Computed values

[TASK] C on Si's site near the interface of SiO2 on the polar faces of 4H-SiC, 2.3 Å into the amorphous SiO2 from interface 2, the C face, (000-1), of 4H-SiC against SiO2, at a site bonded to 4 O (remark: one site in one model; shallow levels aren't counted; includes a wider rearrangement of the stack; involves a charge that breaks a bond of the interface's own): stable charge with the Fermi level at the VBM of 4H-SiC = 1 e, stable charge with the Fermi level at the CBM of 4H-SiC = -2 e